First-principles data

mercury zinc selenide (HgZn2Se3) (Imm2)
functional: HSE06@PBE
calculated smallest direct gap: 1.296 eV